## tetragonal SrCuGa$_{3}$ (I4mm)
MACE-MPA-0 (machine-learned potential) results
formation energy: -0.40 eV per atom

## tetragonal LaAlSi (I4$_{1}$md)
HSE06 hybrid DFT results
remark: doubtful: it includes the strain energy of another functional's geometry
formation energy: -0.79 eV per atom

## Co3NiSi4 (R3)
HSE06 hybrid DFT results
remark: doubtful: it includes the strain energy of another functional's geometry
formation energy: -0.39 eV per atom

## tetragonal Sc$_{4}$TiC$_{4}$ (I4/m)
DFT (PBEsol) results
formation energy: -0.46 eV per atom

## cubic RhCuAl$_{6}$ (Fm$\bar{3}$m)
HSE06 hybrid DFT results
formation energy: -0.27 eV per atom

## monoclinic Ti$_{4}$RhAu$_{7}$ (C2/m)
r2SCAN meta-GGA results
formation energy: -0.33 eV per atom

## Mo3SnS6Se2 (P3m1)
r2SCAN+D3(BJ)-ATM+SOC results
remark: doubtful: it includes the strain energy of another functional's geometry
formation energy: -0.71 eV per atom

## triclinic CsVSSe$_{2}$ (P$\bar{1}$)
WC results
remark: doubtful: it includes the strain energy of another functional's geometry
formation energy: -0.94 eV per atom

## trigonal SnTiSe$_{2}$Te$_{2}$ (P3m1)
OFR2 results
remark: doubtful: it includes the strain energy of another functional's geometry
formation energy: -0.59 eV per atom

## orthorhombic Mo$_{4}$C$_{3}$Si (Pmm2)
DFT (PBEsol) results
formation energy: -0.01 eV per atom

## tetragonal YVSe$_{4}$ (I4$_{1}$/a)
DFT-LDA results
formation energy: -0.93 eV per atom

## monoclinic V$_{2}$Se$_{5}$ (P2$_{1}$/m)
HSE06+D3(BJ) results
formation energy: -0.48 eV per atom

## rhombohedral CaCu$_{3}$ (R$\bar{3}$m)
PET-OMat-S (machine-learned potential) results
formation energy: -0.09 eV per atom

## Hf2NbMo3 (R-3m)
HSE06 hybrid DFT results
remark: doubtful: it includes the strain energy of another functional's geometry
formation energy: -0.13 eV per atom

## cubic YNi$_{4}$In (F$\bar{4}$3m)
r2SCAN meta-GGA results
formation energy: -0.37 eV per atom

## hexagonal HfZr$_{2}$O$_{3}$ (P$\bar{6}$2c)
MACE-MPA-0 (machine-learned potential) results
formation energy: -2.48 eV per atom

## tetragonal Ni$_{2}$CuSi (I4/mmm)
DFT (PBEsol) results
formation energy: -0.41 eV per atom

## rhombohedral CdZn$_{3}$S$_{3}$Se (R3m)
r2SCAN+D3(BJ)-ATM results
remark: doubtful: it includes the strain energy of another functional's geometry
formation energy: -0.91 eV per atom

## Ti4N2PSe (P-6m2)
DFT-LDA results
remark: doubtful: it includes the strain energy of another functional's geometry
formation energy: -1.71 eV per atom

## Ba2Ag5LaSe5S (Cm)
BEEF-vdW results
formation energy: -1.09 eV per atom

## rhombohedral LiTi$_{2}$C (R3m)
PET-OMat-S (machine-learned potential) results
formation energy: -0.38 eV per atom

## monoclinic LuScSi$_{2}$O$_{7}$ (C2)
BEEF-vdW results
formation energy: -3.25 eV per atom

## trigonal HfCrSi$_{2}$C$_{4}$ (P3m1)
MS-PBEl results
formation energy: 0.06 eV per atom

## rhombohedral CGeSi$_{3}$ (R3m)
PET-MAD-S 1.6 (machine-learned potential) results
formation energy: 0.34 eV per atom